DFT results

* Cs2Ge2O3 (R-3m, #166): r2SCAN+rVV10 hole effective mass m_h* harmonically averaged over directions 0.282 m_e
* CGe3 (P-6m2, #187): r2SCAN mass density 5.486 g/cm3, average nearest-neighbor distance 2.113 angstrom, lattice parameter a 3.614 angstrom, lattice parameter c 12.31 angstrom, average distance from the C site to its 4 nearest neighbors 2.047 angstrom
* Ca2Rh3Cd (R-3m): r2SCAN+D3(BJ) electronic DOS in a window of about ±0.2 eV centered on the Fermi energy 0.780 states/eV per atom
* RbKBr2F2 (Cmcm): r2SCAN+D3(BJ)-ATM static k value 7.9
* AlPt3 (Pm-3m, #221), -0.8% biaxial strain in the (110) plane: r2SCAN theoretical E_gap 0.00 eV
* H2MoSr2 (Fmmm, #69): optB86b-vdW+SOC electronic DOS in a window of about ±0.4 eV centered on the Fermi energy 0.733 states/eV per atom, max. atomic spin moment m_s 3.213 μB, maximum magnitude of the site-projected orbital moment 0.010 μB
* SrIrF6 (R-3): r2SCAN (remark: doubtful: it relaxed to a cell whose proportions differ from the given one's by over 8%) elastic stiffness constant C44 17.37 GPa, max. atomic spin moment m_s 0.605 μB, Poisson's ratio (Voigt–Reuss–Hill average) 0.310, polycrystalline longitudinal sound velocity 2.019 km/s, transverse wave speed c_T in a polycrystalline solid 1.059 km/s, Debye temperature Θ_D from the average sound velocity 140.1 K
* SrMg2Lu (P4/mmm): HSE06 (remark: doubtful: it includes the strain energy of another functional's geometry) E_f -0.03 eV atom⁻¹
* Al2GaV3Zn6 (C2/m, #12): PET-OMat-S (machine-learned potential) VRH shear modulus G 70.81 GPa, Hill-averaged Young's modulus 176.6 GPa, ω_max(Γ) of the simulation cell 321.4 cm-1, ΔE_mix vs. P4/mmm VZn2Ga and P4/mmm VZn2Al 0.978 meV/atom, Poisson's ratio (Voigt–Reuss–Hill average) 0.247, polycrystalline longitudinal sound velocity 5.681 km/s
* AlBiF6 (R-3, #148): PBEsol+D3 (remark: doubtful: it relaxed to a cell whose proportions differ from the given one's by over 8%) V/N 13.0 A^3/atom
* S5SeSn3 (P31m, #157), +1.5% biaxial strain in the (0001) plane, other dimensions held: r2SCAN+D3(BJ) lowest optical phonon frequency at Γ (imaginary shown as negative) 71.07 cm-1
* MoNiPtTi (Pmmm, #47): PBEsol theoretical E_gap 0.00 eV
* HfIr2Sc2 (P-3m1, #164), +2.25% uniaxial strain along [11-20]: r2SCAN V/N 19.8 A^3/atom
* SrCaF4 (R-3m): r2SCAN lattice parameter a 3.984 angstrom, lattice parameter c 19.45 angstrom, mass density 3.795 g/cm3, average nearest-neighbor distance 2.389 angstrom
* GaN3Sc2 (P3m1, #156): r2SCAN (remark: without LO-TO splitting) maximum zone-center phonon frequency (no LO-TO splitting) 685 cm-1
* GeO6Si2 (Cc, #9): r2SCAN average distance d_avg from Si to the 4 nearest atoms 1.618 angstrom, average distance d_avg from Ge to the 4 nearest atoms 1.734 angstrom
* Hg2Pb3Se5 (R3m, #160): optB88-vdW E_f -0.28 eV atom⁻¹
* Y2AgAuTe (P-6m2), at 3 GPa: HISS theoretical E_gap 0.00 eV
* SbO2 (C2/m): HSE06+D3(BJ) theoretical E_gap 3.25 eV; vs experiment: SbO2 (phase not stated): optical gap = 2.95 eV (UV spectroscopy)
* Cu2I4Zn (P-42m, #111): GFN1-xTB (tight binding) K_0 25 GPa
* AlCoIrZr (F-43m, #216): PET-OMat-S (machine-learned potential) VRH shear modulus G 60.55 GPa, Hill-averaged Young's modulus 163.5 GPa, elastic stiffness constant C11 233.9 GPa, elastic stiffness constant C12 155.1 GPa, elastic stiffness constant C44 80.77 GPa, Poisson's ratio (Voigt–Reuss–Hill average) 0.350
* Mo2PtTi2 (I4/mmm, #139): PBEsol electronic DOS in a window of about ±0.2 eV centered on the Fermi energy 0.562 states/eV per atom, VRH shear modulus G 91.27 GPa, Hill-averaged Young's modulus 240.5 GPa, elastic stiffness constant C11 343.6 GPa, elastic stiffness constant C12 176.2 GPa, elastic stiffness constant C13 143.8 GPa
* B2 MnRh: PBEsol electronic DOS in a window of about ±0.2 eV centered on the Fermi energy 0.772 states/eV per atom, Fermi-surface average of v_F 4.105 10⁵ m/s, spin polarisation in the vicinity of the Fermi level 76.60 %, max. atomic spin moment m_s 3.385 μB; vs experiment: MnRh (tetragonal CuAu (L1_0) type, P4/mmm): ordered moment = 2.3 μB (for Mn, 77 K, neutron diffraction)
* moissanite-6H (silicon carbide), +1% biaxial strain in the (11-20) plane: Vashishta (force field) E_strain 2.905 meV/atom, average of the two in-plane principal stresses (tension taken as positive) 4.412 GPa
* AlLa2Pt2 (Immm, #71), on the lattice of La2Ni2Al: HSE06 lowest optical phonon frequency at Γ (imaginary shown as negative) 90.30 cm-1
* As5B2Ga2In (Imm2, #44): r2SCAN average distance d_avg from B to the 4 nearest atoms 2.152 angstrom
* AlGa3O4F4 (P-6m2): vdW-DF2 m_e* 0.31 m_e
* calcium sulfide (R3m, #160): r2SCAN lowest optical phonon frequency at Γ (imaginary shown as negative) 145.6 cm-1, mean κ_lat (T = 300 K) 10.43 W/mK, lattice thermal conductivity κ_⊥ (normal to c) at room temperature 10.99 W/mK, lattice thermal conductivity in the c direction at room temperature 9.304 W/mK, isotopically pure lattice thermal conductivity κ_pure at room temperature, averaged over x, y and z 10.86 W/mK
* GaSSbSe3 (P1, #1): PBEsol K_0 14 GPa
* MgZrRh (P4/nmm): LDA V/N 17.4 A^3/atom
* Ga6NbTi (P4/mmm, #123): r2SCAN phonon-induced electrical resistivity parallel to the basal plane at room temperature 15.59 μΩ·cm, phonon contribution to the c-axis resistivity at room temperature 18.39 μΩ·cm, λ 0.145, electronic MFP λ_e (T = 300 K) 16.83 nm
* ordered EuSe0.5Te0.5 (Pmmn, #59): PBEsol mass density 7.166 g/cm3, average nearest-neighbor distance 3.025 angstrom, lattice parameter a 4.351 angstrom, b-axis length 6.203 angstrom, lattice parameter c 8.766 angstrom, average distance from the Eu site to its 6 nearest neighbors 3.094 angstrom